Calculated properties

crystal, symmetry, system, theory, remark, solute-vacancy binding energy (positive if they attract) [eV]
CoSi2, Fm-3m, "vacancy-mediated migration of tin, substituting for Si, as a complex with a vacant Si site", r²SCAN, not checked against measurements; a structure wasn't relaxed in its final electronic state; the host rearranges differently round the pair and the lone vacancy, 0.26